DFT results

Q: What does LDA give for a sheet of bismuth telluride [No. 166] (1 layer)?
A: The cleavage energy is 0.3 J/m².

Q: What does PBE+D3(BJ) give for a sheet of WNbSe4 [No. 8] (2 layers)?
A: The cleavage energy is 0.7 J/m².

Task: estimate the PBE+D3(BJ) result for a sheet of 6R-PbI2 [R-3m] (3 layers).
Answer: cleavage energy 0.2 J/m²

Task: estimate the r²SCAN+rVV10 result for a sheet of 2H-tungsten disulfide [No. 194] (1 layer).
Answer: cleavage energy 0.4 J/m²

Q: What does PET-OMat-S+D3(BJ) (machine-learned potential) give for a sheet of WSSe [No. 156] (2 layers)?
A: The cleavage energy is 0.6 J/m².

Task: estimate the r²SCAN+D3(BJ) result for a sheet of beta-gallium(II) sulfide [No. 194] (3 layers).
Answer: cleavage energy 0.3 J/m²

Q: What does PBE+D3(BJ) give for a sheet of Bi2MnTe4 [No. 166] (2 layers)?
A: The cleavage energy is 0.4 J/m².

Q: What does revPBE+D3(BJ) give for a sheet of BiSbSeTe2 [R3m] (1 layer)?
A: The cleavage energy is 0.7 J/m².